Task: estimate the r²SCAN+rVV10 result for Cd3MnSe4 (R3m) (remark: not the ground state).
Answer: orientationally averaged effective hole mass (harmonic average) 0.288 m_e and maximum local spin moment 4.491 Bohr magnetons

Task: estimate the DFT (PBEsol) result for Cs2TiCl4Br2 (C2/m, no. 12).
Answer: enthalpy of formation -1.83 eV atom⁻¹

Q: What does rVV10 give for AgHS (Aem2, no. 39) (remark: without LO-TO splitting)?
A: The highest-frequency Γ mode without LO–TO splitting is 2396 cm-1.

Task: estimate the LAK result for PbCd3Se2S2 (C2) (remark: doubtful: it includes the strain energy of another functional's geometry).
Answer: ΔE_mix vs. I-42m PbCd3Se4 and I-42m PbCd3S4 -0.794 meV per atom

Task: estimate the HSE06+D3 result for MoCl6 (P-31m, no. 162) (at 1.5 GPa).
Answer: calculated direct band gap 1.818 eV

Q: What does PET-OMat-S+D3(BJ) (machine-learned potential) give for ordered AlP0.5As0.5 (R3m, no. 160)?
A: The C44 is 37.54 GPa, the Poisson's ratio (Voigt–Reuss–Hill average) is 0.278, the Vickers hardness predicted by an empirical model is 6.415 GPa, the longitudinal wave speed cL in a polycrystal is 6.680 km s⁻¹, the transverse sound velocity vt of the polycrystalline aggregate is 3.707 km s⁻¹ and the elastic Debye temperature θD is 442.3 K.

Task: estimate the DFT (PBEsol) result for La2PtGa3 (Imm2, no. 44).
Answer: lowest zone-centre optic mode frequency (negative when imaginary) 56.81 cm-1

Task: estimate the SG4 result for LiSrP (P-6m2) (+2.4% biaxial strain in the (11-20) plane, other dimensions held).
Answer: lowest zone-centre optic mode frequency (negative when imaginary) 111.4 cm-1

Task: estimate the AM05 result for Na2MgSnSe4 (I-4, no. 82) (at 2 GPa).
Answer: calculated electronic band gap 1.63 eV

Q: What does DFT (PBEsol) give for A15 V3Pt?
A: The lowest zone-centre optic mode frequency (negative when imaginary) is 92.64 cm-1.

Q: What does HSE06 hybrid DFT give for ZrTiNi4Si4 (Cmmm)?
A: The bulk modulus is 183 GPa.

Task: estimate the WC result for Zn5NiO6 (C2/m, no. 12) (+1.5% shear strain between [100] and [010]).
Answer: net magnetic moment μ 0.17 Bohr magnetons per atom